Calculated properties

Within DD-PBE0 on HSE06 geometries, a C–Au defect pair (C$_{i}$–Au$_{Si}$) in diamond cubic Si (charge 0, spin 3/2, about Cs symmetry, nucleus: Si with 4 Si at 2.34 to 2.36 Å, 3.2 Å from the atom with the most spin, mean of 2 alike) (remark: a state with opposed spins is lower; the ground state is unsure; the isotropic part lacks core polarization) is found to have a ²⁹Si isotropic hf coupling (A$_{xx}$ + A$_{yy}$ + A$_{zz}$)/3 of -11.1 MHz and a silicon-29 dipolar hyperfine coupling constant (A∥ − A$_{iso}$)/2 of -1.45 MHz.
Within r²SCAN on HSE06 geometries, Co in an interstitial position (Co$_{i}$) in 4H-SiC (4H polytype, charge 0, spin 1/2, about Cs symmetry, nucleus: Si with 4 C at 1.81 to 1.89 Å, 3.79 Å from the atom with the most spin) (remark: this charge is never the stable one; the isotropic part lacks core polarization) is found to have a ²⁹Si isotropic hf coupling (A$_{xx}$ + A$_{yy}$ + A$_{zz}$)/3 of -23.9 MHz and a silicon-29 dipolar hyperfine coupling constant (A∥ − A$_{iso}$)/2 of -2.86 MHz.